Crystal	Space group	Functional	Remark	Result
Cd2Sn2SbAs3	C2	DFT-HSE06	-	calculated least direct gap 0.18 eV; calculated band gap with spin-orbit coupling 0.06 eV; calculated least direct gap with spin-orbit coupling 0.06 eV
tetragonal BaCuIn₂Ge	I4mm	DFT-r2SCAN	-	field gradient Vzz (Ba) 5.91 ×10²¹ V/m²; field gradient's asymmetry (Ba) 0.00; quadrupole coupling size (Ba) 33.7 MHz; highest NQR line (Ba) 16.9 MHz; field gradient Vzz (Cu) -1.70 ×10²¹ V/m²; field gradient's asymmetry (Cu) 0.00
orthorhombic Ca₂RhIrSi₂	Ibam	DFT-r2SCAN	-	plasma frequency 3.13 eV; rms Fermi velocity 4.22 ×10⁵ m/s; resistivity times mean free path 22.7 ×10⁻¹⁶ Ω m²; lowest plasma frequency 3.00 eV; highest plasma frequency 3.26 eV; resistivity times mean free path along best axis 22.0 ×10⁻¹⁶ Ω m²
orthorhombic SrCu₂OSe	Cmcm	DFT-r2SCAN	-	states at the Fermi level per eV per atom of its element (Sr 4d) 0.00; states at the Fermi level per eV per atom of its element (Cu 3d) 0.005; states at the Fermi level per eV per atom of its element (O 2p) 0.001; states at the Fermi level per eV per atom of its element (Se 4p) 0.010
monoclinic NaSnClF₂	P2₁/m	DFT-r2SCAN	-	electron density of states mass 1.6 m_e; effective density of conduction states at 300 K 5.1e+19 per cm³; distance to the next conduction band 0.40 eV; hole mass 1.8 m_e; hole density of states mass 3.3 m_e; effective density of valence states at 300 K 1.5e+20 per cm³
rhombohedral CaMgSc₄O₈	R3m	DFT-r2SCAN	-	electrons per atom (filled shells, Sc 3d) 1.2; band centre from the valence band top (filled shells, Sc 3d) -2.09 eV; electrons per atom (filled shells, O 2p) 5.1; band centre from the valence band top (filled shells, O 2p) -1.58 eV
monoclinic RbCrUO₆(NO₃)	P2₁/c	DFT-r2SCAN	-	electron effective mass 15.00 electron masses
tetradymite-type Bi₂TeSe₂	-	r²SCAN+rVV10	-	electron effective mass 0.18 electron masses
rhombohedral lithium titanium phosphate	R3̄c	r²SCAN shifted to the HSE06 gap	-	onset of direct absorption at 1 per μm 4.59 eV; calculated onset above band gap 0.27 eV; onset of direct absorption at 10 per μm 4.74 eV; direct absorption at 589 nm 0.00 per μm; efficiency of an ideal solar cell 0.5 μm thick by direct absorption 0.0 %
monoclinic C₆H₈CuN₁₀O₂	P2₁/c	r²SCAN+rVV10	-	energy above hull 230 meV/atom; cohesive energy 4.67 eV/atom; density 2.13 g/cm³
tetragonal Mn₇InN₂	P4/mmm	DFT-r2SCAN	metallic, and in good metals electrons carry most of the heat	bulk over shear modulus 1.52; longitudinal sound speed 5.48 km/s; transverse sound speed 3.24 km/s; mean sound speed 3.59 km/s; Debye temperature 455 K; minimum lattice thermal conductivity 1.2 W/(m K)
tetragonal SrRu₂SiP	I4mm	DFT-r2SCAN	-	nearest neighbours (Ru–P) 2.32 Å; nearest neighbours (Ru–Si) 2.35 Å; nearest neighbours (Sr–P) 3.30 Å